Computed values

As2CaPd2, slab model of the (100) surface, ≈9-Å-thick layer with the outermost As substituted by Si, indices in the ordered crystal's lattice basis; r2SCAN (remark: doubtful); density of states within about 0.2 eV of the Fermi level: 0.559 states/eV per atom
full-Heusler Co2SnV; PBE; density of states within about 0.2 eV of the Fermi level: 0.926 states/eV per atom; mean Fermi velocity: 1.645 10⁵ m/s; spin polarisation near the Fermi level: 89.14 %; largest spin moment on one atom: 1.033 μB